Computed values

r²SCAN gives Li4SrAl (P6/mmm) a heat of formation of 0.0 eV per atom.